DFT results

When holes in SrCaSn2Te4 [P2/m] is calculated with r²SCAN + SOC, the thermopower S with 1e+18 carriers/cm³ at 900 K is 535 uV/K, the thermopower S with 1e+19 carriers/cm³ at 900 K is 344 uV/K, the thermopower S with 1e+20 carriers/cm³ at 900 K is 187 uV/K and the thermopower S with 1e+21 carriers/cm³ at 900 K is 85 uV/K.

When holes in SrTi4(PO4)6 [R-3] is calculated with HSE06 + SOC (remark: The holes are so heavy that they may hop rather than move in bands, which the calculation assumes), the thermopower S with 1e+18 carriers/cm³ at 900 K is 840 uV/K, the thermopower S with 1e+19 carriers/cm³ at 900 K is 641 uV/K, the thermopower S with 1e+20 carriers/cm³ at 900 K is 443 uV/K and the thermopower S with 1e+21 carriers/cm³ at 900 K is 243 uV/K.

We ran r²SCAN + SOC on free holes in wurtzite gallium antimonide [P6<sub>3</sub>mc] (remark: The undoped crystal's own electrons and holes change the coefficient by 10 μV/K or more up to 10¹⁹ per cm³ at 600 K and up to 10¹⁹ at 900 K, and the second set's often at heavier doping and lower temperature too. Those values, of which some even have their sign reversed, hang on the gap, and on giving electrons and holes the same relaxation time. r2SCAN usually makes a gap too narrow. HSE06 gives these bands a gap of 0.50 eV) and found that its thermopower S with 1e+18 carriers/cm³ at 900 K is -139 uV/K, its thermopower S with 1e+19 carriers/cm³ at 900 K is 84 uV/K and its thermopower S with 1e+20 carriers/cm³ at 900 K is 160 uV/K.

When free holes in V<sub>5</sub>Tl<sub>3</sub>O<sub>14</sub> [P31m] is calculated with r²SCAN + SOC, the thermopower S with 1e+18 carriers/cm³ at 900 K is 774 uV/K, the thermopower S with 1e+19 carriers/cm³ at 900 K is 575 uV/K, the thermopower S with 1e+20 carriers/cm³ at 900 K is 376 uV/K and the thermopower S with 1e+21 carriers/cm³ at 900 K is 175 uV/K.

When free holes in RhIn<sub>7</sub>GeO<sub>8</sub> [F-43m] is calculated with HSE06 + SOC, the thermopower S with 1e+18 carriers/cm³ at 900 K is 878 uV/K, the thermopower S with 1e+19 carriers/cm³ at 900 K is 681 uV/K, the thermopower S with 1e+20 carriers/cm³ at 900 K is 482 uV/K and the thermopower S with 1e+21 carriers/cm³ at 900 K is 281 uV/K.

We ran r²SCAN + SOC on electrons as charge carriers in Al<sub>3</sub>LuC<sub>3</sub> [P6<sub>3</sub>/mmc] (remark: The undoped crystal's own electrons and holes change the coefficient by 10 μV/K or more up to 10¹⁹ per cm³ at 600 K and up to 10¹⁹ at 900 K, and the second set's often at heavier doping and lower temperature too. Those values hang on the gap, and on giving electrons and holes the same relaxation time. r2SCAN usually makes a gap too narrow. HSE06 gives these bands a gap of 0.70 eV) and found that its thermopower S with 1e+18 carriers/cm³ at 900 K is -102 uV/K, its thermopower S with 1e+19 carriers/cm³ at 900 K is -178 uV/K, its thermopower S with 1e+20 carriers/cm³ at 900 K is -225 uV/K and its thermopower S with 1e+21 carriers/cm³ at 900 K is -85 uV/K.

We ran r²SCAN + SOC on electron transport in Al2BiAs [I-42d, no. 122] (remark: The undoped crystal's own electrons and holes change the coefficient by 10 μV/K or more up to 10¹⁸ per cm³ at 900 K, and the second set's often at heavier doping and lower temperature too. Those values hang on the gap, and on giving electrons and holes the same relaxation time. r2SCAN usually makes a gap too narrow. HSE06 gives these bands a gap of 1.08 eV) and found that its thermopower S with 1e+18 carriers/cm³ at 900 K is -597 uV/K, its thermopower S with 1e+19 carriers/cm³ at 900 K is -423 uV/K, its thermopower S with 1e+20 carriers/cm³ at 900 K is -240 uV/K and its thermopower S with 1e+21 carriers/cm³ at 900 K is -112 uV/K.

We ran r²SCAN + SOC on free holes in stibnite antimony trisulfide [Pnma] and found that its thermopower S with 1e+18 carriers/cm³ at 900 K is 745 uV/K, its thermopower S with 1e+19 carriers/cm³ at 900 K is 552 uV/K, its thermopower S with 1e+20 carriers/cm³ at 900 K is 356 uV/K and its thermopower S with 1e+21 carriers/cm³ at 900 K is 174 uV/K.